We ran r2SCAN+rVV10 with HSE06 band edges on the trigonal Sm2O2S (01-11)/cubic Si (100) interface, coincidence cell 3 (remark: 4f levels left out) and found that its band offset VBM(Sm2O2S) − VBM(Si) is -2.37 eV and its band offset CBM(Sm2O2S) − CBM(Si) is 0.446 eV.

We ran r2SCAN+rVV10 with HSE06 band edges on Pmmn Ag3Sn(100) on F-43m InSb(110) (remark: this method failed a lab check: a barrier's change between two metals on one substrate) and found that its φBn is -0.167 eV and its φBp is 0.256 eV.